Calculated properties

Task: estimate the PET-MAD-S 1.6 (machine-learned potential) result for Ta6VRu (I4/mmm).
Answer: shear modulus (Hill average) 75.42 GPa, Young's modulus (Hill average) 196.1 GPa, elastic constant C11 266.4 GPa, elastic constant C12 123.7 GPa, elastic constant C13 111.0 GPa and elastic constant C33 248.6 GPa

Task: estimate the MACE-MPA-0 (machine-learned potential) result for Ca2HfTi3Ir4 (C222).
Answer: shear modulus (Hill average) 32.37 GPa, Young's modulus (Hill average) 88.53 GPa, Poisson's ratio (Hill average) 0.367, longitudinal speed of sound in a polycrystal 4.014 km/s, transverse speed of sound in a polycrystal 1.838 km/s and elastic Debye temperature 226.1 K